Relaxed structures from a DFT study of these cases:
- atomic F on the Ni/Si-terminated NiSi(010) surface; axes b < a < c, 1.7 F atoms/nm²
- subsurface interstitial F under the Ni/Si-terminated NiSi(010) surface; axes b < a < c, 1.7 F atoms/nm²
- inward diffusion of F at the Ni/Si-terminated NiSi(010) surface; axes b < a < c, 1.7 F atoms/nm²
- outward diffusion of F at the Ni/Si-terminated NiSi(010) surface; axes b < a < c, 1.7 F atoms/nm²
- the transition state for diffusion of F into the Ni/Si-terminated NiSi(010) surface; axes b < a < c, 1.7 F atoms/nm²

They can include metastable forms, forms that only their symmetry keeps from distorting, and reference structures, such as a clean host or a free molecule. Many lattices were held, and may come from another functional. Learned potentials proposed many of the starting structures, and made any amorphous part.

A slab (1 F, 28 Ni and 28 Si atoms), relaxed in rev-vdW-DF2 with the first 16 atoms held:
57
Lattice="7.6088 0 0 -0.6272 7.5829 0 0 0 23.6" pbc="T T F"
Ni 6.301 1.15 5.5
Ni 0.941 2.583 5.5
Si 3.208 2.787 5.5
Si 6.317 3.427 5.5
Ni 2.183 4.942 5.5
Ni 4.431 6.374 5.5
Si 6.699 6.578 5.5
Si 2.199 7.218 5.5
Si 4.782 0.365 7.181
Si 0.283 1.005 7.181
Ni 2.55 1.209 7.181
Ni 4.799 2.641 7.181
Si 0.664 4.156 7.181
Si 3.774 4.796 7.181
Ni 6.041 5 7.181
Ni 0.681 6.433 7.181
Si 3.191 2.79 8.836
Si 6.328 3.425 8.846
Si 6.698 6.569 8.843
Si 2.199 7.196 8.838
Ni 6.283 1.139 8.866
Ni 0.926 2.561 8.869
Ni 2.176 4.932 8.88
Ni 4.432 6.374 8.863
Si 4.751 0.367 10.54
Si 0.254 0.936 10.509
Ni 2.551 1.186 10.491
Ni 4.805 2.648 10.506
Si 0.65 4.132 10.535
Si 3.842 4.796 10.49
Ni 6.079 5.024 10.558
Ni 0.658 6.437 10.567
Ni 2.291 5.015 12.011
Ni 0.867 2.402 12.069
Si 3.154 2.799 12.144
Ni 6.266 1.153 12.218
Si 6.23 3.445 12.245
Ni 4.436 6.429 12.226
Si 2.116 7.261 12.27
Si 6.732 6.606 12.351
F 0.957 4.096 13.367
Si 4.721 0.425 13.887
Ni 2.503 1.295 13.924
Ni 4.684 2.706 13.864
Si 3.672 4.917 13.915
Si 0.2 1.196 13.995
Ni 5.931 5.049 13.956
Ni 0.623 6.694 14.218
Si 0.359 4.541 14.923
Ni 6.125 1.222 15.504
Si 3.061 2.978 15.538
Ni 4.355 6.454 15.511
Si 6.011 3.441 15.73
Ni 2.296 5.123 15.731
Si 6.522 6.812 15.672
Si 2.321 7.442 15.719
Ni 0.803 2.532 15.751

A slab (1 F, 28 Ni and 28 Si atoms), relaxed in rev-vdW-DF2 with the first 16 atoms held:
57
Lattice="7.6088 0 0 -0.6272 7.5829 0 0 0 23.6" pbc="T T F"
Ni 6.301 1.15 5.5
Ni 0.941 2.583 5.5
Si 3.208 2.787 5.5
Si 6.317 3.427 5.5
Ni 2.183 4.942 5.5
Ni 4.431 6.374 5.5
Si 6.699 6.578 5.5
Si 2.199 7.218 5.5
Si 4.782 0.365 7.181
Si 0.283 1.005 7.181
Ni 2.55 1.209 7.181
Ni 4.799 2.641 7.181
Si 0.664 4.156 7.181
Si 3.774 4.796 7.181
Ni 6.041 5 7.181
Ni 0.681 6.433 7.181
Si 3.199 2.791 8.831
Si 6.33 3.4 8.83
Si 6.671 6.578 8.808
Si 2.215 7.222 8.829
Ni 6.293 1.135 8.882
Ni 0.934 2.592 8.879
Ni 2.168 4.927 8.862
Ni 4.408 6.359 8.897
Ni 0.711 6.463 10.442
Si 4.719 0.402 10.53
Ni 2.564 1.242 10.541
Ni 4.797 2.65 10.534
Ni 5.991 4.919 10.507
Si 0.312 1.108 10.556
Si 0.665 4.189 10.596
Si 3.706 4.728 10.554
Si 6.461 6.714 11.703
Ni 4.307 6.34 12.103
Ni 6.326 1.19 12.239
Ni 0.963 2.626 12.273
Si 3.246 2.782 12.275
Si 6.316 3.476 12.334
Ni 2.194 4.903 12.323
Si 2.122 7.185 12.258
F -0.506 6.202 13.156
Si 4.805 0.266 13.855
Ni 2.621 1.2 13.892
Ni 4.827 2.563 13.931
Si 0.362 1.129 14
Si 3.871 4.762 13.975
Si 0.872 4.101 14.21
Ni 6.147 4.724 14.356
Ni 1.174 6.482 14.553
Ni 6.304 0.961 15.475
Ni 4.524 6.322 15.51
Ni 1.069 2.431 15.703
Ni 2.48 4.696 15.727
Si 3.396 2.571 15.789
Si 6.47 3.152 15.813
Si 6.816 6.584 15.772
Si 2.631 7.545 15.905

A slab (1 F, 28 Ni and 28 Si atoms), relaxed in rev-vdW-DF2 with the first 16 atoms held:
57
Lattice="7.6088 0 0 -0.6272 7.5829 0 0 0 23.6" pbc="T T F"
Ni 6.301 1.15 5.5
Ni 0.941 2.583 5.5
Si 3.208 2.787 5.5
Si 6.317 3.427 5.5
Ni 2.183 4.942 5.5
Ni 4.431 6.374 5.5
Si 6.699 6.578 5.5
Si 2.199 7.218 5.5
Si 4.782 0.365 7.181
Si 0.283 1.005 7.181
Ni 2.55 1.209 7.181
Ni 4.799 2.641 7.181
Si 0.664 4.156 7.181
Si 3.774 4.796 7.181
Ni 6.041 5 7.181
Ni 0.681 6.433 7.181
Si 3.142 2.77 8.817
Si 6.313 3.431 8.848
Ni 4.414 6.383 8.848
Si 6.718 6.634 8.815
Ni 6.307 1.135 8.903
Ni 0.907 2.552 8.902
Ni 2.166 4.933 8.851
Si 2.197 7.211 8.866
Ni 4.679 2.545 10.369
Ni 6.115 5.193 10.374
Si 3.787 4.766 10.493
Si 4.816 0.301 10.59
Si 0.266 0.958 10.627
Ni 2.548 1.132 10.605
Si 0.764 4.134 10.57
Ni 0.71 6.418 10.584
F 5.95 3.652 11.693
Ni 1.039 2.502 12.285
Si 3.308 2.67 12.293
Ni 2.273 4.85 12.273
Ni 4.46 6.277 12.25
Si 2.231 7.133 12.289
Ni 6.344 0.925 12.389
Si 6.759 6.42 12.356
Si 6.599 3.025 13.118
Si 4.797 0.19 14.022
Si 0.397 0.848 14.027
Ni 2.619 1.088 14.014
Si 3.879 4.731 14.036
Ni 0.778 6.354 14.032
Ni 4.726 2.475 14.125
Si 0.888 4.106 14.058
Ni 6.155 4.97 14.24
Ni 6.335 1.034 15.526
Ni 0.937 2.449 15.584
Ni 2.281 4.852 15.645
Ni 4.462 6.284 15.656
Si 2.308 7.14 15.744
Si 3.171 2.758 15.751
Si 6.382 3.308 15.827
Si 6.778 6.623 15.766

A slab (1 F, 28 Ni and 28 Si atoms), relaxed in rev-vdW-DF2 with the first 16 atoms held:
57
Lattice="7.6088 0 0 -0.6272 7.5829 0 0 0 23.6" pbc="T T F"
Ni 6.301 1.15 5.5
Ni 0.941 2.583 5.5
Si 3.208 2.787 5.5
Si 6.317 3.427 5.5
Ni 2.183 4.942 5.5
Ni 4.431 6.374 5.5
Si 6.699 6.578 5.5
Si 2.199 7.218 5.5
Si 4.782 0.365 7.181
Si 0.283 1.005 7.181
Ni 2.55 1.209 7.181
Ni 4.799 2.641 7.181
Si 0.664 4.156 7.181
Si 3.774 4.796 7.181
Ni 6.041 5 7.181
Ni 0.681 6.433 7.181
Si 3.195 2.791 8.833
Si 6.327 3.413 8.829
Si 6.685 6.585 8.834
Si 2.204 7.208 8.838
Ni 6.293 1.141 8.869
Ni 0.934 2.571 8.871
Ni 2.171 4.93 8.876
Ni 4.423 6.364 8.869
Si 4.766 0.373 10.518
Si 0.288 0.991 10.528
Ni 2.557 1.216 10.522
Ni 4.802 2.648 10.509
Si 0.636 4.152 10.528
Si 3.784 4.769 10.514
Ni 6.046 4.996 10.506
Ni 0.676 6.435 10.512
Ni 6.287 1.15 12.177
Ni 0.934 2.583 12.192
Si 3.22 2.801 12.215
Si 6.304 3.423 12.209
Ni 2.18 4.931 12.158
Ni 4.423 6.359 12.159
Si 6.678 6.56 12.189
Si 2.212 7.201 12.174
Si 4.751 0.387 13.835
Si 0.304 0.963 13.818
Ni 2.557 1.199 13.819
Ni 0.688 6.428 13.817
Ni 4.788 2.671 13.935
Si 0.65 4.176 13.864
Si 3.778 4.808 13.874
Ni 6.049 4.976 13.892
Ni 6.29 1.106 15.339
Ni 0.896 2.528 15.329
Ni 2.146 4.919 15.403
Ni 4.403 6.39 15.37
Si 6.665 6.656 15.446
Si 3.116 2.833 15.488
Si 2.258 7.197 15.49
Si 6.376 3.37 15.563
F 6.005 3.94 17.055
